| compound | space group | method | current spin polarisation (positive for majority spin) [%] | minimum plasma energy ħω_p over all directions [eV] | maximum directional plasma frequency ω_p,max [eV] | ρλ figure of merit [10⁻¹⁶ Ω m²] | best-axis ρλ product [10⁻¹⁶ Ω m²] | ρ × λ (worst-case axis) [10⁻¹⁶ Ω m²] |
|---|---|---|---|---|---|---|---|---|
| tetragonal Al₇Ba₂Si | #99 | r2SCAN | 0.00 | 1.66 | 4.56 | 25.9 | 18.8 | 105.9 |
| MnNi4Ga3 | R-3m | r2SCAN | 35 | 3.95 | 5.73 | 10.7 | 9.2 | 15.9 |
| orthorhombic Al₂Fe₃Th | #65 | r2SCAN | 50 | 4.08 | 4.18 | 13.0 | 12.6 | 13.4 |
| Tb2Ni2In | Cmmm | r2SCAN | 0.00 | 2.75 | 5.21 | 14.4 | 10.2 | 30.3 |
| L12 FeNi₃ | #221 | r2SCAN | 71 | 6.86 | 6.86 | 8.2 | 8.2 | 8.2 |
| CaNi2Si2 | I4/mmm | r2SCAN | 0.00 | 5.42 | 5.48 | 9.6 | 8.9 | 11.4 |
| Ti2Ni3Ge | P63/mmc | r2SCAN | -7 | 2.51 | 4.02 | 13.6 | 8.9 | 18.4 |
| TiAl2 | I41/amd | r2SCAN | 0.00 | 2.70 | 3.66 | 21.2 | 17.6 | 35.5 |
| tetragonal Al₆Co₅Mn | #123 | r2SCAN | -1 | 2.51 | 4.28 | 17.0 | 12.8 | 48.9 |
| tetragonal Cu₂Si₂Y | #139 | r2SCAN | 0.00 | 4.89 | 5.02 | 16.2 | 14.6 | 17.2 |
| orthorhombic Co₇Ni₃ | #38 | r2SCAN | 77 | 6.20 | 6.23 | 8.9 | 7.8 | 9.5 |
| hexagonal AlU₂ | #191 | r2SCAN | 0.00 | 4.37 | 5.31 | 8.5 | 5.3 | 12.0 |
| cubic Al₂Hf | #227 | r2SCAN | 0.00 | 2.23 | 2.23 | 43.9 | 43.9 | 43.9 |
| orthorhombic Cu₂SrZn₃ | #63 | r2SCAN | 0.00 | 4.20 | 4.93 | 15.6 | 13.1 | 18.8 |
| tetragonal Al₈CaMn₄ | #139 | r2SCAN | 0.00 | 1.60 | 1.69 | 38.3 | 37.4 | 40.2 |
| cubic Rh₇Zn | #225 | r2SCAN | 0.00 | 7.35 | 7.35 | 5.4 | 5.4 | 5.4 |